Computed values

rutile TiO2 (#136), Re_Ti defect by hybrid DFT (HSE06) (remark: spin-orbit coupling matters here, and is left out; a charge may not be stable; less sure for a partly filled d or f shell; the host's gap is unsure) → trap level E_t − E_v (+/0) 2.38 eV, trap depth E_c − E_t (+/0) 1.04 eV
In-site-doped InN (P63mc, [Sn]/([Sn]+[In]) = 6.25%, N_Sn = 2.0×10²¹ cm⁻³), periodic array of neutral dopants, at the undoped r2SCAN lattice, no spin-orbit coupling by DFT (r2SCAN) (remark: not checked against measurements) → electron Fermi energy (E_F − E_c) from the unperturbed host band structure at the same carrier concentration 2.065 eV, rigid-band density of states at the Fermi level of the undoped host at the same electron concentration 3e+21 per eV per cm³
alpha-Al2O3, W_Al defect, net spin 0 μB at charge -3 and 1 μB at charge -4 by hybrid DFT (HSE06) (remark: one charge is never the lowest (negative U); an unsure charge correction; a lower state was found) → offset ΔQ of the potential energy curve minima for charge states -3 and -4 9.64 amu^½ Å, largest atomic displacement between the -3 and -4 charge states 1.27 angstrom
non-crystalline Ga-Zn oxide of metal composition Ga:Zn = 2:1, O atom (bonded to 2 Ga and 2 Zn; to 1 Ga and 2 Zn without the defect; 2.75 Å from the defect) at interstitial H (charge -1; as H on metal; nearest metals Ga at 1.6 Å, Zn at 2.5 Å, Zn at 3.0 Å, Zn at 3.1 Å and Zn at 3.2 Å) by DFT (r2SCAN) (remark: not checked against measurements; a learned potential made the glass; usually not the lowest form at this charge; without the cell's charged background, about 0.2 eV higher per unit of positive charge; with the core hole its sign may differ) → initial-state O 1s core-level shift (CLS) from the mean O binding energy in the defect-free film -0.86 eV, initial-state oxygen 1s core-electron binding energy minus that of the same atom without the defect -0.32 eV
polar orthorhombic (Pca21) HfO2 with Y on 6.25% of the cation sites and Mo on 3.12% of the cation sites, stress-free, one quasi-random Hf29Y2MoO64 cell, uniform polarization reversal with oxygen crossing the cation planes, through Pbcm by r2SCAN+rVV10 → average anion displacement relative to the cations 0.695 angstrom, average dynamical charge per anion along the switching path -2.04 e
gadolinium-doped GaN, hexagonal BN-like polymorph with planarity enforced, 33.3% cation-site doping, clamped to the wurtzite phase's (0001) plane at -1% biaxial strain, one quasi-random Ga32Gd16N48 cell by r2SCAN+rVV10 (remark: not checked against measurements) → relative energy (wurtzite film = 0) 388.8 meV per formula unit
an N vacancy with added H near the interface of Al2O3 on Al0.25Ga0.75N(0001), 1.5 Å into the Al0.25Ga0.75N from interface 1, the Ga face, (0001), of Al0.25Ga0.75N against Al2O3 by HISS (remark: one site in one model; includes a wider rearrangement of the stack; its depth differs with its charge; not checked against measurements) → dissociation energy for release of a free H atom, defect charge q = -1 in both initial and final states 2.22 eV, dissociation energy for release of a free H atom, defect charge q = -2 in both initial and final states 2.91 eV, binding energy relative to an isolated H atom with the Fermi level at the conduction band minimum of Al0.25Ga0.75N (positive = bound) 2.62 eV
non-crystalline In-Ga oxide of metal composition In:Ga = 1:1, O atom (neighbours In at 2.08 Å (which has 5 O), In at 2.10 Å (6 O), In at 2.13 Å (5 O); 2.38 Å from the defect) at an O vacancy (charge +2; the missing O was bonded to 3 In and 1 Ga; nearest metals In at 2.1 Å, Ga at 2.2 Å, In at 2.3 Å, In at 2.6 Å and Ga at 3.4 Å), 1 eV broadening, energy scale calibrated to ZnO's measured peak by r2SCAN with half a core hole (remark: not checked against measurements; a learned potential made the glass) → O K-edge XAS peak cross-section (1st of 3 peaks) 1.18 Mb, oxygen K-edge photoabsorption cross section at peak 2 of 3 0.64 Mb, maximum cross-section of the 3rd of 3 peaks in the O K-edge absorption spectrum 0.73 Mb
wurtzite GaN (P63mc), Mn on Ga's site next to a vacancy of N, in its lowest form at each charge by DD-r2SCAN (remark: not checked against measurements) → minimum eigenvalue of the elastic dipole tensor P(q = -1), electron chemical potential at the VBM (positive for a defect that expands the host) -7.3 eV, intermediate principal component of the defect elastic dipole in charge state -1, Fermi energy at the valence-band maximum, positive for a defect that expands the host -2.6 eV, highest elastic dipole principal value for the defect with charge -1, Fermi level at the top of the valence band (expansion positive) 4.8 eV
zinc-blende GaP (F-43m), Au migration by the interstitial mechanism, path: the lowest for long-range travel, charge -1 by hybrid DFT (HSE06) (remark: not checked against measurements) → activation energy for migration 1.21 eV
B adatom on the ferromagnetic Ni(111) surface, 2.1 B atoms/nm², most stable site by rev-vdW-DF2 → ν_min(B) (lowest of 3 modes, fixed host) 434 1/cm, ν_mid(B) (middle of 3 modes, fixed host) 435 1/cm, B vibrational frequency (highest of three modes, frozen lattice) 567 1/cm
periclase (MgO), Tc_Mg defect, charge +3, spin 1, about D4h symmetry, nucleus: O with 1 Tc at 1.93 Å and 5 Mg at 2.18 to 2.36 Å, 1.93 Å from the atom with the most spin, mean of 4 alike by hybrid DFT (HSE06) → ¹⁷O hyperfine coupling (A_xx + A_yy + A_zz)/3 -1.51 MHz, electron–nuclear dipolar coupling constant T for ¹⁷O (A∥ = A_iso + 2T) -6.54 MHz, quadrupolar coupling constant χ of oxygen-17 2.53 MHz, nuclear quadrupole coupling asymmetry η 0.56, N↑ − N↓ in the atom's Voronoi cell 0.053 electrons, integrated p spin density inside the atomic PAW sphere 0.030 electrons
amorphous Ga-Zn oxide (Ga:Zn = 1:1), O atom (of a hydroxyl; neighbours Zn at 1.88 Å (which has 4 O), Zn at 1.98 Å (4 O); H at 0.986 Å; 0.99 Å from the defect) at interstitial H (charge -1; as a hydroxyl; nearest metals Zn at 2.2 Å, Zn at 2.4 Å, Ga at 2.5 Å, Ga at 3.0 Å and Ga at 3.0 Å) by DFT (r2SCAN) (remark: not checked against measurements; a learned potential made the glass; metals trap two of the electrons; includes a lasting rearrangement of the glass; without the cell's charged background, about 0.2 eV higher per unit of positive charge; with the core hole its sign may differ) → initial-state O 1s core-level shift (CLS) from the mean O binding energy in the defect-free film -0.13 eV, initial-state oxygen 1s core-electron binding energy minus that of the same atom without the defect 0.02 eV
indium phosphide InP (#216), ordered alloy with Ge on 1 of 8 In sites, neutral In7GeP8 cell of symmetry F-43m, in shear on (111) along [11-2], other stresses relaxed by DFT (PBEsol) → true (Cauchy) shear stress when sheared by 21% 2.59 GPa, true (Cauchy) shear stress when sheared by 24.5% 2.83 GPa, true (Cauchy) shear stress when sheared by 28% 3.01 GPa, true (Cauchy) shear stress when sheared by 31.5% 3.10 GPa, true (Cauchy) shear stress when sheared by 35% 3.09 GPa, true (Cauchy) shear stress when sheared by 38.5% 2.85 GPa
Ge4SeS3 (#2), Ta_Ge defect, an ordered alloy, on the 2i site with 3 S neighbours at a mean 2.44 Å by G0W0 from r2SCAN + r2SCAN+rVV10 relaxation energies (remark: spin-orbit coupling matters here, and is left out; less sure for a partly filled d or f shell; a charge may not be stable; not converged with the cell's size; not checked against measurements) → trap level E_t − E_v (3+/2+) 0.21 eV
amorphous InGaZnO_x (In/Ga/Zn molar ratio 4/1/1), In atom (bonded to 6 O; 2.66 Å from the defect) at an O vacancy holding one H (charge -1; as H on metal; the missing O was bonded to 4 In; nearest metals In at 1.6 Å, In at 2.0 Å, In at 2.3 Å, In at 2.7 Å and In at 3.8 Å) by HSE06 on r2SCAN geometries (remark: such values missed their lab check, which had only other elements; a learned potential made the glass; it may ionize in a larger cell; metals trap two of the electrons, and in HSE06 such forms are almost never as stable as charge +1) → ¹¹⁵In nuclear quadrupole coupling constant (C_Q) -180 MHz